Calculated properties

gas-phase dissociative ionization e⁻ + Mg(OH)(OtBu) → Mg(OtBu)⁺ (rearranged) + OH + 2 e⁻
functional: B2GP-PLYP-D3(BJ)//ωB97X-D3(BJ)
remark: not checked against measurements
0 K thermochemical limit for the reaction: 11.72 eV

gas-phase dissociative electron attachment e⁻ + ZrCl3(OEt) → ZrCl3 + OEt⁻
functional: PBE0-D3(BJ)//ωB97X-D3(BJ)
remark: not checked against measurements
0 K thermochemical limit for the reaction: 3.37 eV

e + Co(CO) → CO+ + Co- + e (ion-pair production, gas phase)
functional: B2GP-PLYP-D3(BJ)//ωB97X-D3(BJ)
remark: not checked against measurements
0 K thermochemical limit for the reaction: 14.16 eV

gas-phase dissociative ionization e⁻ + SiI(OMe)3 → Si(OMe)3 + I⁺ + 2 e⁻
functional: r²SCAN-D4//ωB97X-D3(BJ)
remark: not checked against measurements
0 K thermochemical limit for the reaction: 13.87 eV